Simulation summary

formula  space group  case  theory  remark  formation energy [eV]
monoclinic nickel(II) diselenite  #15  neutral O-site vacancy (site 2 of 3), relative to the pure elements, supercell of 32 atoms  HSE06  -  2.7
Sr2Pt4PdGa3  P-4m2  neutral Pt vacancy (site 1 of 3), 30-atom cell, from the pure elements  r²SCAN  -  1.9
trigonal RaFeTeO₆  #149  neutral O-site vacancy, relative to the pure elements, supercell of 27 atoms  r2SCAN+rVV10  doubtful: the cell isn't fully relaxed  2.0
triclinic WAl₅  #2  neutral Al-site vacancy (next to 9 Al and 3 W), 36-atom supercell, W-rich conditions  PET-OMAD-S (machine-learned potential)  -  1.2
Na2AcBiSe4  P2/m  neutral O interstitial, 32-atom cell, from the pure elements  r2SCAN+D3(BJ)-ATM  -  -1.0
Zr6GaAl  P-6m2  neutral Zr vacancy (site 1 of 2), 24-atom cell, from the pure elements  LDA  doubtful: it includes the strain energy of another functional's geometry  2.3
monoclinic Mo₄SSe₄Te₃  #8  neutral Se-site vacancy (site 2 of 4), relative to the pure elements, supercell of 24 atoms  vdW-DF2  doubtful: it includes the strain energy of another functional's geometry  2.4
HfMoN  P3m1  neutral Mo vacancy, 27-atom cell, from the pure elements  SCAN+rVV10  doubtful: it includes the strain energy of another functional's geometry  2.0
FrAg2CuSe2  C2/m  neutral Ag vacancy, 24-atom cell, from the pure elements  HSE06  doubtful: it includes the strain energy of another functional's geometry  1.6
rhombohedral GaAlS₃  #155  neutral Al on the Ga site, relative to the pure elements, supercell of 40 atoms  rSCAN  doubtful: it includes the strain energy of another functional's geometry  -1.4
tetragonal Ru₃RhAl₄  #139  neutral Al on the Ru site (site 1 of 2), relative to the pure elements, supercell of 40 atoms  r²SCAN  -  0.3
triclinic InGa₆Sb₇  #1  neutral native Sb interstitial, relative to the pure elements, supercell of 28 atoms  SevenNet-0 (machine-learned potential)  -  2.0